Computed values

r2SCAN run on tetragonal Y₄AgAl₃(110) surface (space group P4/mmm), 5.0 Å film finished: avg. NN distance r_NN = 3.027 Å, vertical distance between the film's topmost and bottommost nuclei = 3.289 Å, minimum interatomic distance = 2.923 Å
PBEsol run on TaW₃, slab model of the (010) surface, about 9 Å thick ({110} on the underlying cubic axes), with Ti for the outermost Ta finished: avg. NN distance r_NN = 2.675 Å, out-of-plane distance between the outermost atoms = 6.701 Å, nearest-neighbour separation between a substitutional atom and the host film = 2.696 Å
PBEsol run on hexagonal AmCl₃(101̄0) surface (space group P6₃/m), 12.7 Å film finished: avg. NN distance r_NN = 2.809 Å, vertical distance between the film's topmost and bottommost nuclei = 11.62 Å, minimum interatomic distance = 2.754 Å
PBEsol run on tetragonal Pt₄Ni₃Ga(100) surface (space group I4/mmm), 7.7 Å film finished: avg. NN distance r_NN = 2.557 Å, vertical distance between the film's topmost and bottommost nuclei = 6.034 Å, minimum interatomic distance = 2.525 Å
PBEsol run on CTa2, (11-20) film, about 8 Å thick, with Cr for the outermost Ta finished: avg. NN distance r_NN = 2.037 Å, out-of-plane distance between the outermost atoms = 5.976 Å, nearest-neighbour separation between a substitutional atom and the host film = 1.934 Å
PBEsol run on tetragonal WCo₃Al₂(101) surface (space group P4/mmm), 5.3 Å film finished: avg. NN distance r_NN = 2.383 Å, vertical distance between the film's topmost and bottommost nuclei = 4.435 Å, minimum interatomic distance = 2.345 Å
r2SCAN run on hexagonal Hf₄AuGeN₂(112̄0) surface (space group P6̄m2), 6.4 Å film finished: avg. NN distance r_NN = 2.268 Å, vertical distance between the film's topmost and bottommost nuclei = 5.345 Å, minimum interatomic distance = 2.054 Å
r2SCAN run on tetragonal V₅CoPt₄(110) surface (space group P4/mmm), 7.5 Å film finished: avg. NN distance r_NN = 2.532 Å, vertical distance between the film's topmost and bottommost nuclei = 5.683 Å, minimum interatomic distance = 2.329 Å
r2SCAN run on tetragonal CaZn₂Si₂(100) surface (space group I4/mmm), 6.3 Å film finished: avg. NN distance r_NN = 2.550 Å, vertical distance between the film's topmost and bottommost nuclei = 4.408 Å, minimum interatomic distance = 2.348 Å
PBEsol run on RbIF, slab model of the (101) surface, about 8 Å thick (on the ordered crystal's own axes), with K for the outermost Rb finished: avg. NN distance r_NN = 2.537 Å, out-of-plane distance between the outermost atoms = 5.613 Å, nearest-neighbour separation between a substitutional atom and the host film = 2.474 Å
r2SCAN run on monoclinic Ca₄PdIn(001) surface (space group C2/c), 11.2 Å film finished: avg. NN distance r_NN = 2.980 Å, vertical distance between the film's topmost and bottommost nuclei = 10.61 Å, minimum interatomic distance = 2.794 Å
r2SCAN run on tetragonal TaRhCoZn(100) surface (space group I4̄m2), 6.0 Å film finished: avg. NN distance r_NN = 2.540 Å, vertical distance between the film's topmost and bottommost nuclei = 4.375 Å, minimum interatomic distance = 2.471 Å